Simulation summary

Compound  Symmetry  Theory  Highest polar longitudinal frequency [cm-1]
CrInO$_{6}$Sr$_{3}$  R$\bar{3}$c  r2SCAN+U and HSE06  605